Computed values

Compound & Space group & Functional & Result \\
\hline
Y2Lu5GaN8 & P4/mmm & r2SCAN & elastic stiffness coefficient c$_{13}$ 95.92 GPa; elastic stiffness coefficient c$_{33}$ 362.6 GPa; elastic stiffness coefficient c$_{44}$ 139.5 GPa; Poisson's ratio (Hill) 0.198; polycrystalline longitudinal sound velocity 6.135 km/s; v$_{t}$ (polycrystal) 3.765 km/s \\
B$_{5}$P$_{3}$As$_{2}$ & #160 & PBEsol & elastic stiffness coefficient c$_{13}$ 43.38 GPa; elastic stiffness coefficient c$_{33}$ 386.1 GPa; elastic stiffness coefficient c$_{44}$ 134.7 GPa; Poisson's ratio (Hill) 0.144; empirically estimated Vickers hardness 22.19 GPa; polycrystalline longitudinal sound velocity 9.415 km/s \\